Calculated properties

Q: What does the study of a defect (r²SCAN, against HSE06's band edges) give for P incorporated on the S sublattice (P_S) in orthorhombic CuZnAlS3 (C222_1, #20)?
A: The ΔH_f of the defect at E_F = E_VBM + E_g/2 in its most favorable growth limit is 0.01 eV.

Q: What does the study of a defect (r²SCAN, against HSE06's band edges) give for interstitial H in NiHf2S4 (C2/m)?
A: The ΔH_f of the defect at E_F = E_VBM + E_g/2 in its most favorable growth limit is 1.65 eV.

Q: What does the study of a defect (r²SCAN, against HSE06's band edges, with one trapped carrier's self-interaction removed) give for Ag incorporated on the Ba sublattice (Ag_Ba) in orthorhombic barium digermanate (BaGe2O5) (Cmce, #64)?
A: The ΔH_f of the defect at E_F = E_VBM + E_g/2 in its most favorable growth limit is 1.43 eV.

Task: estimate the the study of a defect (r²SCAN+rVV10, against HSE06's band edges) result for a H interstitial defect (H_i) in monoclinic AgBeGaTe3 (Cc, #9).
Answer: ΔH_f of the defect at E_F = E_VBM + E_g/2 in its most favorable growth limit 1.34 eV

Q: What does the study of a defect (r²SCAN+rVV10, against HSE06's band edges) give for interstitial H in CsPb (I41/acd)?
A: The ΔH_f of the defect at E_F = E_VBM + E_g/2 in its most favorable growth limit is 1.13 eV.

Q: What does the study of a defect (r²SCAN+rVV10, against HSE06's band edges) give for a H interstitial defect (H_i) in orthorhombic K4NbAlAs4 (I222, #23)?
A: The ΔH_f of the defect at E_F = E_VBM + E_g/2 in its most favorable growth limit is 1.56 eV.

Task: estimate the the study of a defect (r²SCAN+rVV10, against HSE06's band edges) result for a H interstitial defect (H_i) in monoclinic CdBe4Te5 (P2_1, #4).
Answer: ΔH_f of the defect at E_F = E_VBM + E_g/2 in its most favorable growth limit 1.44 eV

Task: estimate the the study of a defect (r²SCAN+rVV10, against HSE06's band edges) result for a H interstitial defect (H_i) in trigonal PbGa3Te3I2 (P3m1, #156).
Answer: ΔH_f of the defect at E_F = E_VBM + E_g/2 in its most favorable growth limit 1.39 eV

Task: estimate the the study of a defect (r²SCAN, against HSE06's band edges, with one trapped carrier's self-interaction removed) result for N incorporated on the O sublattice (N_O) in tetragonal Ba4Al5SiAsO12 (I-4, #82).
Answer: ΔH_f of the defect at E_F = E_VBM + E_g/2 in its most favorable growth limit 0.39 eV

Task: estimate the the study of a defect (r²SCAN, against HSE06's band edges) result for an Au interstitial defect (Au_i) in orthorhombic beryllium phosphate (Be3(PO4)2) (Fdd2, #43).
Answer: ΔH_f of the defect at E_F = E_VBM + E_g/2 in its most favorable growth limit 5.48 eV and Au_i formation energy (E_F at midgap, elemental Au reference) 5.48 eV

Task: estimate the the study of a defect (r²SCAN, against HSE06's band edges) result for an Au interstitial defect (Au_i) in sarcopside-type magnesium phosphate.
Answer: ΔH_f of the defect at E_F = E_VBM + E_g/2 in its most favorable growth limit 3.90 eV and Au_i formation energy (E_F at midgap, elemental Au reference) 3.90 eV

Task: estimate the the study of a defect (r²SCAN, against HSE06's band edges) result for a H interstitial defect (H_i) in trigonal GeSiO4 (P3_121, #152).
Answer: ΔH_f of the defect at E_F = E_VBM + E_g/2 in its most favorable growth limit 1.00 eV

Q: What does the study of a defect (r²SCAN, against HSE06's band edges) give for Na incorporated on the Ca sublattice (Na_Ca) in cubic Ca3CdO4 (Pm-3m, #221)?
A: The ΔH_f of the defect at E_F = E_VBM + E_g/2 in its most favorable growth limit is -0.20 eV.

Q: What does the study of a defect (r²SCAN+rVV10, against HSE06's band edges) give for a H interstitial defect (H_i) in monoclinic AuP5O13 (Pc, #7)?
A: The ΔH_f of the defect at E_F = E_VBM + E_g/2 in its most favorable growth limit is 0.77 eV.

Q: What does the study of a defect (r²SCAN+rVV10, against HSE06's band edges) give for a H interstitial defect (H_i) in rhombohedral B14As3P11 (R3m, #160)?
A: The ΔH_f of the defect at E_F = E_VBM + E_g/2 in its most favorable growth limit is 3.05 eV.

Task: estimate the the study of a defect (r²SCAN+rVV10, against HSE06's band edges) result for a H interstitial defect (H_i) in tetragonal Cu2MgGeSe4 (I-42m, #121).
Answer: ΔH_f of the defect at E_F = E_VBM + E_g/2 in its most favorable growth limit 1.74 eV

Q: What does the study of a defect (r²SCAN+rVV10, against HSE06's band edges) give for a H interstitial defect (H_i) in cubic tin telluride (SnTe) (P2_13, #198)?
A: The ΔH_f of the defect at E_F = E_VBM + E_g/2 in its most favorable growth limit is 1.49 eV.

Task: estimate the the study of a defect (r²SCAN, against HSE06's band edges, with one trapped carrier's self-interaction removed) result for N on O's site in Ba2Sr2ZnSc2HfO8Te2 (I-4m2).
Answer: ΔH_f of the defect at E_F = E_VBM + E_g/2 in its most favorable growth limit 1.48 eV

Q: What does the study of a defect (r²SCAN, against HSE06's band edges) give for a H interstitial defect (H_i) in monoclinic InGa3O6 (Cm, #8)?
A: The ΔH_f of the defect at E_F = E_VBM + E_g/2 in its most favorable growth limit is -0.51 eV.

Q: What does the study of a defect (r²SCAN, against HSE06's band edges) give for Fe incorporated on the Al sublattice (Fe_Al) in monoclinic CuZnAl2GeSi2BN8 (Pc, #7)?
A: The ΔH_f of the defect at E_F = E_VBM + E_g/2 in its most favorable growth limit is 0.36 eV.

Q: What does the study of a defect (r²SCAN, against HSE06's band edges) give for Sc incorporated on the Ti sublattice (Sc_Ti) in monoclinic SrPb2NdAlTi3O12 (C2/c, #15)?
A: The ΔH_f of the defect at E_F = E_VBM + E_g/2 in its most favorable growth limit is 0.00 eV.

Q: What does the study of a defect (r²SCAN+rVV10, against HSE06's band edges) give for a H interstitial defect (H_i) in orthorhombic Be5Sb2Te4 (C222_1, #20)?
A: The ΔH_f of the defect at E_F = E_VBM + E_g/2 in its most favorable growth limit is 1.63 eV.

Q: What does the study of a defect (r²SCAN, against HSE06's band edges) give for interstitial H in Ba3V2O8 (R-3m)?
A: The ΔH_f of the defect at E_F = E_VBM + E_g/2 in its most favorable growth limit is 0.41 eV.

Q: What does the study of a defect (r²SCAN+rVV10, against HSE06's band edges) give for P on S's site in BaZn3S4 (P3121)?
A: The ΔH_f of the defect at E_F = E_VBM + E_g/2 in its most favorable growth limit is 0.98 eV.

Q: What does the study of a defect (r²SCAN, against HSE06's band edges) give for a H interstitial defect (H_i) in orthorhombic osmium disilicide (OsSi2) (Cmce, #64)?
A: The ΔH_f of the defect at E_F = E_VBM + E_g/2 in its most favorable growth limit is 1.25 eV.

Q: What does the study of a defect (r²SCAN, against HSE06's band edges) give for B incorporated on the Ge sublattice (B_Ge) in orthorhombic BaGeN2 (Cmce, #64)?
A: The ΔH_f of the defect at E_F = E_VBM + E_g/2 in its most favorable growth limit is 1.94 eV.

Task: estimate the the study of a defect (r²SCAN, against HSE06's band edges, with one trapped carrier's self-interaction removed) result for a vacancy on the Sr sublattice (V_Sr) in monoclinic Sr2HfZrO6 (P2_1/c, #14).
Answer: ΔH_f of the defect at E_F = E_VBM + E_g/2 in its most favorable growth limit 0.37 eV

Task: estimate the the study of a defect (r²SCAN+rVV10, against HSE06's band edges) result for a H interstitial defect (H_i) in tetragonal Zr2O2SeS (P4/nmm, #129).
Answer: ΔH_f of the defect at E_F = E_VBM + E_g/2 in its most favorable growth limit 1.02 eV

Q: What does the study of a defect (r²SCAN+rVV10, against HSE06's band edges, with one trapped carrier's self-interaction removed) give for Ge incorporated on the As sublattice (Ge_As) in orthorhombic Al7As4PS3 (Pmc2_1, #26)?
A: The ΔH_f of the defect at E_F = E_VBM + E_g/2 in its most favorable growth limit is 0.75 eV.

Q: What does the study of a defect (r²SCAN+rVV10, against HSE06's band edges, with one trapped carrier's self-interaction removed) give for Ge on As's site in LiAl5As4S2 (Pmc21)?
A: The ΔH_f of the defect at E_F = E_VBM + E_g/2 in its most favorable growth limit is 0.29 eV.

Q: What does the study of a defect (r²SCAN, against HSE06's band edges) give for a H interstitial defect (H_i) in orthorhombic BaAgCuTe2 (Pnma, #62)?
A: The ΔH_f of the defect at E_F = E_VBM + E_g/2 in its most favorable growth limit is 1.64 eV.

Q: What does the study of a defect (r²SCAN, against HSE06's band edges) give for Ni incorporated on the Cu sublattice (Ni_Cu) in orthorhombic K4Cu2Te2S (Pbcn, #60)?
A: The ΔH_f of the defect at E_F = E_VBM + E_g/2 in its most favorable growth limit is 0.82 eV.